First-principles data

HSE06 predicts that the (10-10) surface of Au2Cu3InSn6 in P-3m1 (7.4 Å film) has a work function φ of 4.46 eV.
TM predicts that zinc copper nickel selenide (Zn4CuNiSe8) in F-43m, cubic (remark: doubtful: it includes the strain energy of another functional's geometry) has an enthalpy of formation of -0.15 eV atom⁻¹.
rMS-RPBEl gives Cu3SbSe4 in I-42m a mean density of states in a window of roughly ±0.4 eV centred on E_F of 0.344 states/eV per atom.
r2SCAN gives a (100) slab of calcium rhodium gallium germanide (CaRh2GaGe) in I4mm, tetragonal (10.4 Å film) a mean nearest-neighbor separation of 2.557 angstrom, a slab thickness d between the centres of the outermost atoms of 8.620 angstrom and a minimum distance between any two atoms of 2.369 angstrom.
WC gives barium nickel silicide (BaNi2Si) in R-3m, rhombohedral a mean density of states in a window of roughly ±0.2 eV centred on E_F of 0.763 states/eV per atom and an average Fermi velocity of 3.996 10⁵ m/s.
LDA gives the intermetallic Y2Ni2Cu3 (100) surface in C2/m, monoclinic (13.2 Å film) a calculated electronic band gap of 0.00 eV.
vdW-DF2 predicts that a silver substitutional on gold (Ag_Au) in hafnium gold nitride (HfAuN) in R-3m, rhombohedral (1 in 8) has a calculated E_LUMO − E_HOMO of 0.167 eV.
PBEsol predicts that intermetallic In9GaSnPb in Pmm2, orthorhombic (remark: doubtful: the k-mesh, or the interpolation on it, may be too coarse) has a mean density of states in a window of roughly ±0.4 eV centred on E_F of 0.408 states/eV per atom.